We ran HSE06 hybrid DFT on tetragonal BiFeO4 (I41md) and found that its average altermagnetic spin splitting (HSE06) is 0.126 eV. We ran r2SCAN+U on RbCuCoO2 (P21) and found that its theoretical band gap Eg is 1.0 eV. We ran HSE06 hybrid DFT on Li12La3As7 (P1) and found that its theoretical direct band gap is 1.24 eV and its theoretical electronic band gap Eg with SOC included is 1.02 eV. We ran r2SCAN meta-GGA on MnFe3N4 (I-42m) and found that its B0 is 159 GPa. We ran r2SCAN meta-GGA on cubic Ni2SiS4 (Fd-3m) and found that its maximum local magnetic moment is 1.36 μ_B, its Js is 0.00 T and its energy by which FM order is favored over the best competing order is -52 meV per magnetic atom. When RbTiTe2 (R-3m) is calculated with r2SCAN+rVV10, the heat of formation is -1.0 eV atom⁻¹. We ran r2SCAN meta-GGA on Na3BO3 (P63/m) and found that its mass density is 2.51 g/cm3, its ΔE vs. competing phases is 30 meV/atom and its atomization energy per atom is 4.68 eV atom⁻¹. When tetragonal Bi2NiO6 (P42/mnm) is calculated with HSE06 hybrid DFT, the theoretical band gap Eg is 0.8 eV. We ran r2SCAN meta-GGA on orthorhombic MnFe4N5 (Imm2) and found that its energy by which FM order is favored over the best competing order is -228 meV per magnetic atom. We ran r2SCAN meta-GGA on orthorhombic Li4Mn4CN2S (Pnc2) and found that its net magnetic moment μ is 0.0 μ_B/atom. When triclinic NiIn2GeO6 (P1) is calculated with r2SCAN+U, the mass density is 6.64 g/cm3 and the ΔE vs. competing phases is 55 meV/atom. When hexagonal LaGa3O6 (P63/mmc) is calculated with r2SCAN meta-GGA, the heat of formation is -2.3 eV atom⁻¹. When monoclinic SbBSeS3 (P21/c) is calculated with r2SCAN meta-GGA, the mass density is 3.33 g/cm3, the ΔE vs. competing phases is 33 meV/atom and the atomization energy per atom is 3.67 eV atom⁻¹. We ran HSE06 hybrid DFT on triclinic Lu2RuO6 (P-1) and found that its theoretical band gap Eg is 2.1 eV. We ran r2SCAN+rVV10 on BiPtO4 (R-3m) and found that its mass density is 10.75 g/cm3, its ΔE vs. competing phases is 367 meV/atom, its atomization energy per atom is 3.98 eV atom⁻¹ and its density of states at the Fermi level is 0.38 per eV per atom. We ran r2SCAN meta-GGA on orthorhombic YZr5O9Se2F (Pmm2) and found that its mean atomic volume is 13 A^3/atom.